Calculated properties

CaMgGa2Al2 (space group P-3m1, #164)
functional: r²SCAN
unscreened Drude plasma frequency ħω_p: 6.62 eV
minimum Drude plasma frequency over polarization directions: 5.41 eV
energy of the lowest plasmon mode: 13.35 eV
plasmonic figure of merit −ε′/ε″ at 633 nm: 0.25
solar absorptance α_s (opaque): 31 %
visible light transmittance of a 10 nm film: 16 %

HfPd12Sn3 (space group P4/mmm)
functional: r²SCAN
unscreened Drude plasma frequency ħω_p: 2.45 eV
minimum Drude plasma frequency over polarization directions: 2.16 eV
plasmonic figure of merit −ε′/ε″ at 633 nm: 0.16
solar absorptance α_s (opaque): 38 %
visible light transmittance of a 10 nm film: 15 %
width of the hyperbolic frequency range: 0.00 eV

MgTi4AlN2 (space group P-6m2, #187)
functional: r²SCAN
unscreened Drude plasma frequency ħω_p: 2.44 eV
minimum Drude plasma frequency over polarization directions: 1.45 eV
energy of the lowest plasmon mode: 15.10 eV
solar absorptance α_s (opaque): 46 %
visible light transmittance of a 10 nm film: 27 %
width of the hyperbolic frequency range: 0.00 eV

Sc3IrIn2 (space group Cmmm, #65)
functional: r²SCAN
unscreened Drude plasma frequency ħω_p: 2.83 eV
minimum Drude plasma frequency over polarization directions: 2.12 eV
energy of the lowest plasmon mode: 13.05 eV
solar absorptance α_s (opaque): 45 %
visible light transmittance of a 10 nm film: 26 %
width of the hyperbolic frequency range: 0.00 eV

MgGaAl14 (space group Amm2, #38)
functional: r²SCAN
unscreened Drude plasma frequency ħω_p: 9.38 eV
minimum Drude plasma frequency over polarization directions: 9.02 eV
energy of the lowest plasmon mode: 15.42 eV
plasmonic figure of merit −ε′/ε″ at 633 nm: 3.5
solar absorptance α_s (opaque): 7 %
visible light transmittance of a 10 nm film: 8 %

Hf5In2 (space group C2/m, #12)
functional: r²SCAN
unscreened Drude plasma frequency ħω_p: 2.95 eV
minimum Drude plasma frequency over polarization directions: 2.33 eV
energy of the lowest plasmon mode: 14.59 eV
solar absorptance α_s (opaque): 43 %
visible light transmittance of a 10 nm film: 23 %
width of the hyperbolic frequency range: 0.00 eV

ThRhGa (space group P-62m, #189)
functional: r²SCAN
unscreened Drude plasma frequency ħω_p: 3.33 eV
minimum Drude plasma frequency over polarization directions: 3.03 eV
energy of the lowest plasmon mode: 14.67 eV
solar absorptance α_s (opaque): 43 %
visible light transmittance of a 10 nm film: 25 %
width of the hyperbolic frequency range: 0.00 eV

YCo2BP (space group I4mm)
functional: r²SCAN
unscreened Drude plasma frequency ħω_p: 4.02 eV
minimum Drude plasma frequency over polarization directions: 3.29 eV
energy of the lowest plasmon mode: 17.93 eV
solar absorptance α_s (opaque): 47 %
visible light transmittance of a 10 nm film: 28 %
width of the hyperbolic frequency range: 0.00 eV

La3PSe2 (space group C2/c, #15)
functional: r²SCAN+rVV10
unscreened Drude plasma frequency ħω_p: 4.23 eV
minimum Drude plasma frequency over polarization directions: 3.88 eV
energy of the lowest plasmon mode: 1.71 eV
transparency bandwidth above the plasmon resonance: 0.06 eV
solar absorptance α_s (opaque): 53 %
visible light transmittance of a 10 nm film: 77 %

NaTa2Te4 (space group C2/m, #12)
functional: r²SCAN+rVV10
unscreened Drude plasma frequency ħω_p: 1.95 eV
minimum Drude plasma frequency over polarization directions: 1.49 eV
energy of the lowest plasmon mode: 17.84 eV
solar absorptance α_s (opaque): 65 %
visible light transmittance of a 10 nm film: 51 %
width of the hyperbolic frequency range: 0.00 eV

SrIrSi (space group P213)
functional: r²SCAN
unscreened Drude plasma frequency ħω_p: 3.52 eV
energy of the lowest plasmon mode: 13.90 eV
solar absorptance α_s (opaque): 49 %
visible light transmittance of a 10 nm film: 26 %
mean imaginary dielectric constant ε₂ due to interband transitions at wavelengths of 800 to 2500 nm: 16

Zr8O2N (space group P-3m1, #164)
functional: r²SCAN
unscreened Drude plasma frequency ħω_p: 3.16 eV
minimum Drude plasma frequency over polarization directions: 2.10 eV
energy of the lowest plasmon mode: 15.72 eV
solar absorptance α_s (opaque): 44 %
visible light transmittance of a 10 nm film: 23 %
width of the hyperbolic frequency range: 0.00 eV

Hf5ZrC4 (space group C2/m)
functional: r²SCAN
unscreened Drude plasma frequency ħω_p: 2.67 eV
minimum Drude plasma frequency over polarization directions: 1.92 eV
energy of the lowest plasmon mode: 20.29 eV
solar absorptance α_s (opaque): 50 %
visible light transmittance of a 10 nm film: 34 %
width of the hyperbolic frequency range: 0.00 eV

Sc4AgZn3 (space group P4/mmm, #123)
functional: r²SCAN
unscreened Drude plasma frequency ħω_p: 4.20 eV
minimum Drude plasma frequency over polarization directions: 3.93 eV
energy of the lowest plasmon mode: 12.74 eV
plasmonic figure of merit −ε′/ε″ at 633 nm: 0.06
solar absorptance α_s (opaque): 47 %
visible light transmittance of a 10 nm film: 34 %

Nb3Ir4Zn (space group P4/mmm, #123)
functional: r²SCAN
unscreened Drude plasma frequency ħω_p: 6.88 eV
minimum Drude plasma frequency over polarization directions: 6.23 eV
energy of the lowest plasmon mode: 13.21 eV
solar absorptance α_s (opaque): 37 %
visible light transmittance of a 10 nm film: 15 %
width of the hyperbolic frequency range: 0.00 eV

yttrium trialuminide (space group P63/mmc, #194)
functional: r²SCAN
unscreened Drude plasma frequency ħω_p: 4.40 eV
minimum Drude plasma frequency over polarization directions: 4.15 eV
energy of the lowest plasmon mode: 14.90 eV
solar absorptance α_s (opaque): 37 %
visible light transmittance of a 10 nm film: 14 %
width of the hyperbolic frequency range: 0.00 eV